Simulation summary

We ran BEEF-vdW on Ba5Sr4Mg(101) surface (P4/mmm) (film thickness 8.6 Å) and found that its N(E) within ~0.2 eV of E_F is 1.578 states/eV per atom.